First-principles data

When TaCl5-adsorbed hydroxylated α-Al2O3 (0001) surface, 15.3 bridging OH groups/nm² (coverage 0.73 per nm², intact) is calculated with rev-vdW-DF2//r2SCAN+rVV10 (remark: not checked against measurements; a bond of the surface opens), the E_ads (negative for stable adsorption) is -1.27 eV.

We ran RPA@PBEsol//r2SCAN+rVV10 on TiCl4 adsorbed on bare bixbyite In2O3(111) (coverage 0.56 per nm², intact) (remark: not checked against measurements; partly dissociated, with a bond stretched by over 18%; at best metastable, as a reacted form is lower in r2SCAN+rVV10; a bond of the surface opens) and found that its E_ads (negative for stable adsorption) is -2.24 eV.

When pyridine adsorbed on α-cristobalite SiO2(101) with 4.9 Si-CH3 per nm² (coverage 0.61 per nm², intact) is calculated with RPA+rSE@PBEsol//r2SCAN+rVV10 (remark: not checked against measurements), the E_ads (negative for stable adsorption) is -0.33 eV.

We ran vdW-DF2 on pyridine adsorbed on Ru(0001), with a quarter layer of O in hcp hollows (2×2) (coverage 0.99 per nm², intact) (remark: not checked against measurements) and found that its E_ads (negative for stable adsorption) is -1.12 eV.

When AlCl3 adsorbed on TiN(111), with a full layer of O in the places of the next N, and H on one O in three (coverage 1.08 per nm², intact) is calculated with RPA@PBEsol//r2SCAN+rVV10 (remark: not checked against measurements; an idealized termination; counts from the monomer, though the vapour can be largely dimers), the E_ads (negative for stable adsorption) is -2.27 eV.

We ran r2SCAN+rVV10//rev-vdW-DF2 on Si3H8 adsorbate on Ru/Si-terminated RuSi(110) in the CsCl structure (remark: the same calculation in rev-vdW-DF2 missed its lab check; an adsorbate has partly split) and found that its adsorption energy (negative values indicate binding) is -4.24 eV and its formation energy relative to SiH4(g) and H2(g) is -4.05 eV.

We ran r2SCAN+rVV10 on Ta(NtBu)(NEt2)3 adsorbed on Si0.5Ge0.5(100)-(2×1), with one H on each dimer atom (coverage 0.41 per nm², intact) (remark: not checked against measurements; one random arrangement of the alloy) and found that its E_ads (negative for stable adsorption) is -0.80 eV.

When HfCp2Me2 adsorbed on amorphous Si2N2O with 1.7 NH2, 3.4 OH and 3.4 NH per nm² (coverage 0.85 per nm², intact) is calculated with RPBE-D3//r2SCAN+rVV10 (remark: not checked against measurements; one small patch, and a learned potential made the glass; the surface is metastable, as it has a lower form), the E_ads (negative for stable adsorption) is -0.89 eV.

When CHF3 adsorbed on bare monoclinic ZrO2(-111) (coverage 0.75 per nm², intact) is calculated with r2SCAN+rVV10 (remark: not checked against measurements), the E_ads (negative for stable adsorption) is -0.73 eV.

When AlCl3 adsorbed on a bare AlN(10-10) slab (coverage 1.08 per nm², intact) is calculated with r2SCAN+rVV10 (remark: not checked against measurements; counts from the monomer, though the vapour can be largely dimers; at best metastable, as a reacted form is lower in r2SCAN+rVV10), the E_ads (negative for stable adsorption) is -4.28 eV.

When SiBr4 on Si-terminated h-MoSi2(10-11) is calculated with r2SCAN+rVV10//rev-vdW-DF2 (remark: the same calculation in rev-vdW-DF2 missed its lab check), the adsorption energy (negative values indicate binding) is -0.55 eV and the reaction energy to form it from the gases HBr, SiH4 and H2 is -3.68 eV.

We ran r2SCAN+rVV10 on atomic N adsorbed on amorphous Si3N4 with 4.3 NH2 and 4.3 NH per nm² (coverage 0.86 per nm²) (remark: not checked against measurements; one small patch, and a learned potential made the glass; the surface is metastable, as it has a lower form; a bond of the surface opens) and found that its E_ads (negative for stable adsorption) is -3.01 eV and its E_ad referenced to 0.5 N2 is 1.78 eV.